Computed values

crystal & space group & system & functional & remark & result \\
\hline
Al$_{4}$In$_{4}$Sc$_{8}$ON$_{15}$ & R3m, #160 & - & r2SCAN meta-GGA & - & unit-cell parameter a 6.266 Å; lattice parameter c 30.81 Å \\
Sn$_{6}$Fe$_{4}$Y & I$\bar{4}$2m, #121 & (001) surface plane, t$_{film}$ = 9.4 Å & DFT (PBEsol) & - & electron work function 4.6 eV \\
Cu$_{3}$AgSr$_{2}$Sb$_{4}$ & P$\bar{4}$m2, #115 & neutral Cu vacancy (V$_{\mathrm{Cu}}$) (4-fold site), 30-atom supercell, elemental reference states & r2SCAN meta-GGA & - & defect formation enthalpy ΔH$_{f}$ 0.2 eV \\
Al$_{2}$Ga$_{4}$InN$_{7}$ & Cm, #8 & - & DFT (PBEsol) & doubtful: it relaxed to a cell whose proportions differ from the given one's by over 8% & calculated largest gap near E$_{F}$ 1.016 eV; calculated ε(lowest unoccupied) − ε(highest occupied) 1.016 eV \\
Ga3Al2N2Sb3 & Cm & - & r2SCAN meta-GGA & - & calculated density 5.415 g/cc; average nearest-neighbor distance ⟨d$_{NN}$⟩ 2.174 Å; unit-cell parameter a 20.06 Å; cell parameter along the b axis 3.814 Å; lattice parameter c 5.465 Å; lattice parameter β (conventional cell) 105.7 deg \\
CdBe2S3 & Cc & - & MS2 & doubtful: it includes the strain energy of another functional's geometry & E$_{f}$ -1.0 eV per atom \\
GaAl7As4Sb4 & R3m & S substituting for Sb (site 2 of 4), 1 in 12 & TM & doubtful: it includes the strain energy of another functional's geometry & substitutional energy -0.2 eV \\
Al$_{2}$ZnPtCa & I4mm, #107 & Mg incorporated on the Zn sublattice (Mg$_{\mathrm{Zn}}$), substitution level 1/9 & PET-OMAD-S (machine-learned potential) & - & substitutional energy 0.7 eV \\
NbRuP & Pnma & (001) surface, 3.6 Å film & BEEF-vdW & - & DOS within ~0.2 eV of E$_{F}$ 1.069 states/eV per atom \\
Sn3CuO4 & - & sheet & r2SCAN+D3(BJ) & doubtful & electron work function 4.7 eV \\
CaAuBiSe3 & P21/m & (010) surface, 8.1 Å film & SCAN+rVV10 & - & electron affinity (EA) 3.9 eV \\
CsHSe & P21/m & - & r2SCAN meta-GGA & - & volume 34 A^3/atom \\
In$_{3}$HfSc$_{2}$ & P4/mmm, #123 & (101) surface plane, t$_{film}$ = 9.2 Å & rev-vdW-DF2 & - & electron work function 3.8 eV \\
BiGaPt$_{2}$Zr$_{2}$ & I$\bar{4}$2d, #122 & (110) surface plane, t$_{film}$ = 11.2 Å & HSE06 hybrid DFT & - & electron affinity (EA) 3.9 eV \\
kononovite (MgNaSO$_{4}$F) & - & neutral F vacancy (V$_{\mathrm{F}}$), 32-atom supercell, elemental reference states & DFT-LDA & - & defect formation enthalpy ΔH$_{f}$ 7.4 eV \\
MgZn6O7 & R3m & neutral Zn vacancy (site 1 of 6), 42-atom cell, from the pure elements & MACE-MPA-0+D3(BJ) (machine-learned potential) & - & defect formation enthalpy ΔH$_{f}$ 4.9 eV \\
ordered In$_{0.75}$Ga$_{0.25}$Sb & C2, #5 & Se incorporated on the Sb sublattice (Se$_{\mathrm{Sb}}$) (site 1 of 2), substitution level 1/12 & r2SCAN meta-GGA & - & unit-cell parameter a 18.11 Å; cell parameter along the b axis 3.229 Å; lattice parameter c 8.085 Å; average bond length at the dopant site (6 nearest neighbors) 3.040 Å; change in average atomic volume -0.338 % \\
LiBaP & P63/mmc & - & MACE-MPA-0 (machine-learned potential) & - & E$_{f}$ -0.9 eV per atom \\
AlHf$_{2}$N & R$\bar{3}$m, #166 & (11$\bar{2}$0) surface plane, t$_{film}$ = 9.5 Å & DFT (PBEsol) & - & surface energy γ 2.1 J/m² \\
Al$_{5}$Rh$_{4}$Ta & P4/mmm, #123 & (110) surface plane, t$_{film}$ = 6.2 Å & r2SCAN+SOC & doubtful: it includes the strain energy of another functional's geometry & surface energy γ 2.1 J/m² \\
BaCa & R-3m & Y substituting for Ca, 1 in 16 & r2SCAN+SOC & doubtful: it includes the strain energy of another functional's geometry & substitutional energy 0.7 eV \\
Ga$_{2}$La$_{3}$Ge$_{4}$ & C2/m, #12 & (001) surface plane, t$_{film}$ = 8.5 Å & r2SCAN+SOC & - & DOS within ~0.2 eV of E$_{F}$ 0.439 states/eV per atom \\
Al$_{2}$GeS & I$\bar{4}$2d, #122 & - & HSE06 hybrid DFT & - & calculated electronic band gap 1.8 eV \\
UIr2Si2 & I4/mmm & Sr substituting for U, 1 in 6 & HSE06 hybrid DFT & - & substitutional energy 1.2 eV \\